DFT results

According to DFT-r2SCAN, the (10-11) surface of rhombohedral La6TaO12 (space group R-3, No. 148) (top layer O, then O and La) has a mean tensile surface stress (τ_11 + τ_22)/2 of 0.0 N/m.
At the DFT-r2SCAN level, the (001) surface of CuBe2GaSe4 (space group I-42m) (ending in half a plane of Be over 2 Se) shows a mean tensile surface stress (τ_11 + τ_22)/2 of -0.6 N/m.
According to r2SCAN+rVV10, the (100) surface of monoclinic SrPd2Bi2 (space group P2_1/m, No. 11) (top layer Bi, then SrPdBi) has a mean tensile surface stress (τ_11 + τ_22)/2 of 1.4 N/m.
According to DFT-r2SCAN, the (001) surface of orthorhombic ErGa (space group Cmcm, No. 63) (top layer ErGa, then ErGa) has a mean tensile surface stress (τ_11 + τ_22)/2 of 1.1 N/m.
According to DFT-r2SCAN, the (0001) surface of hexagonal ScFe6Sn6 (space group P6/mmm, No. 191) (top layer half a layer of Sn, then Sn) has a mean tensile surface stress (τ_11 + τ_22)/2 of 3.0 N/m.
At the DFT-r2SCAN level, the (001) surface of ZrGa (space group I41/amd) (ending in Zr over Ga) shows a mean tensile surface stress (τ_11 + τ_22)/2 of -0.2 N/m.
According to DFT-r2SCAN, the (10-2) surface of monoclinic Sm2OS2 (space group P2_1/c, No. 14) (top layer S, then Sm) (remark: 4f levels left out) has a mean tensile surface stress (τ_11 + τ_22)/2 of 1.0 N/m.
At the r2SCAN+rVV10 level, the (010) surface of triclinic KAlH4P4O14 (space group P-1, No. 2) (top layer half a layer of KH2, then O) shows a mean tensile surface stress (τ_11 + τ_22)/2 of 0.1 N/m.